Formula & Space group & Case & Theory & Remark & Highest optical phonon frequency at Γ [cm-1] \\
\hline
AgO2Sr & P4/mmm, tetragonal & +1.6% [001] uniaxial strain & DFT-LDA & without LO-TO splitting & 601 \\
CdI2-type Te2Zr & - & +2% [11-20] uniaxial strain & HSE06+D3(BJ) & without LO-TO splitting & 239 \\